Calculated properties

| compound | space group | case | functional | remark | result |
|---|---|---|---|---|---|
| SiO2(101) (α-cristobalite, single SiOH: 4.9 nm⁻²) | - | C atom (in C3H7ClSi; bonded to 2 H, C and Si) of the adsorbed product of the step O-Si(nPr)Cl2* + H → O-Si(nPr)Cl* + HCl (earlier: Si(nPr)Cl3 binds at O-H and loses Cl as HCl), adsorbed at an areal density of 0.61/nm² | r2SCAN ΔSCF on r2SCAN+rVV10 geometries | its lab check passed, but had no case like this; the product may have lower forms | C 1s BE (vs. E_vac of the adsorbate-free surface, one-point calibration to experiment) 289.94 eV |
| MoS2 monolayer on a polar CuGaP2Se6 monolayer | - | 2×2 MoS2 overlayer on the face opposite Cu of a 1×1 polar layer strained to match it, polarization directed away from the overlayer | rev-vdW-DF2 | not checked against measurements | valence-band offset ΔEv (MoS2 minus polar layer) -0.214 eV; MoS2 VBM vs. vacuum below the polar layer -5.735 eV; conduction band offset of MoS2 relative to the polar layer 0.633 eV; MoS2 CB edge vs. vacuum below the polar layer -4.002 eV |
| gas-phase DI process [ZnF2]2 + e⁻ → ZnF2 + ZnF2⁺ + 2 e⁻ | - | - | ωB97M-V//ωB97X-D3(BJ) | not checked against measurements | thermochemical threshold at 0 K 14.96 eV |
| a free-standing (110) film of 4 cation layers cut from rutile (P42/mnm) GeO2 | - | at -2% biaxial strain, bare | r2SCAN+rVV10 | the same calculation in HSE06 missed its lab check; the k-mesh can miss a band edge | IE from the bulk valence band edge (two-face mean) 8.78 eV |
| bare monoclinic WO3(001) | - | ligand transfer O* + Hhfac → O-H* + hfac*, which hands hfac to a top W atom (originally bonded to 5 O), 1.08 nm² cell | HSE06-D3(BJ)//r2SCAN+rVV10 | not checked against measurements | E_ads before reaction (negative = bound) -0.80 eV |
| an isolated pair of neutral Mg and Os atoms | - | lowest electronic state found, relative to the separate atoms | scalar-relativistic r2SCAN | not checked against measurements; lacks spin-orbit coupling, which matters here | interaction energy at a separation of 0.9 Å 167.9 eV; interaction energy at a separation of 1 Å 106.7 eV; interaction energy at a separation of 1.1 Å 67.90 eV; interaction energy at a separation of 1.2 Å 43.68 eV; interaction energy at a separation of 1.3 Å 28.70 eV; interaction energy at a separation of 1.4 Å 19.04 eV |
| wurtzite-type AlN with boron substituted on 16.7% of the cation sites | - | (0001) film, εxx = εyy = +3%, single SQS cell (Al40B8N48) | DFT (LDA) | the same calculation in r2SCAN+rVV10 missed its lab check | optical dielectric constant normal to the c-axis 4.72; high-frequency dielectric constant parallel to the c axis 4.81 |
| the reaction 15 AlH3(N(CH3)3)(g) + 2 IrF6(g) → Ir2Al9(s) + 6 AlHF2(g) + 15 N(CH3)3(g) + 39/2 H2(g) | - | - | CCSD(T) with measured sublimation enthalpies and rev-vdW-DF2's formation energy of the solid | - | enthalpy change of the reaction at 298 K -33.71 eV |
| hydroxylated ZrO2(-111) in the monoclinic phase, with 4.5 bridging OH/nm² | - | reaction O-H* + MoCp2H2 → O-MoH2(C5H5)* + CpH (MoCp2H2 = bis(cyclopentadienyl)dihydridomolybdenum), simulation cell cross-section 1.33 nm² | optB88-vdW//r2SCAN+rVV10 | not checked against measurements | reaction energy before product desorption, relative to the separated reactants -0.13 eV; net reaction energy with reactants and products at infinite separation -0.04 eV; product desorption energy 0.09 eV |
| amorphous HfO2 with 6.7 OH per nm² | - | C atom (bonded to H, C and N; one of 2 alike) of intact adsorbed 1,3-dimethylimidazol-2-ylidene, coverage 0.84 per nm² | PBEsol ΔSCF on r2SCAN+rVV10 geometries | not checked against measurements; one small patch, and a learned potential made the glass | core-level C 1s binding-energy shift (relative to C bonded to H, C and N in gaseous IMe) -0.22 eV |
| bare (100)-oriented TiN surface | - | ordered monolayer of the thiol C11H24OS (R-SH → RS* + ½ H2, R = 11-hydroxyundecyl) | BEEF-vdW on rev-vdW-DF2 geometries | this kind of calculation missed its lab check | grafting density σ with minimum energy per molecule (σ = 3.2, 3.74 or 4.48) 4.48 molecules/nm² |
| Ti2SnC MAX phase | P63/mmc | - | r2SCAN+SOC | not checked against measurements | ρλ along the a axis at constant λ 10.4 ×10⁻¹⁶ Ω m²; ρλ along the c axis at constant λ 28.2 ×10⁻¹⁶ Ω m²; product of bulk resistivity and electron mean free path, averaged over current directions, with constant mean free path 13.2 ×10⁻¹⁶ Ω m² |
| *Ta(CH3)Cl2 → *TaCl2 + *CH3 on the Si-terminated (10-12) facet of TaSi2 | - | - | r2SCAN+rVV10//rev-vdW-DF2 | this method puts whole depositions too far uphill; the surface itself rearranges | reaction energy with each species adsorbed separately -0.32 eV |
| α-Al2O3 | R-3c | defect pair of C replacing O and C replacing O, charge -1, C1 symmetry, local vibrational mode: the 2nd highest of 2 | RPBE at r2SCAN's lattice | its lab check passed, but had no case like this; may lie within the host's longitudinal optical band | harmonic wavenumber 916 cm⁻¹ |
| CH3NHCH2CH2* → CH3NHCH2CH* + H* on Ni(111) | - | - | rev-vdW-DF2 | - | length of the breaking C-H bond in the transition state 1.64 Å; modulus of the imaginary harmonic frequency of the transition structure on a rigid slab 872 cm⁻¹; net charge on the adsorbate at the saddle point (Bader partitioning) -0.26 e; zero-point energy correction to the forward activation energy -0.17 eV |
| diamond-cubic Ge | Fd-3m | Ca substitutional, defect charge -2, off-center Ca resembling an interstitial next to a vacancy, scattering by free carriers excluded, 1e20 defects per cm³ | r2SCAN + T-matrix and Boltzmann transport | this method missed its lab check on dopants that give free carriers | thermal conductivity (lattice part, 200 K) 31.8 W/m-K; thermal conductivity (lattice part, 400 K) 20.1 W/m-K; thermal conductivity (lattice part, 600 K) 15.1 W/m-K |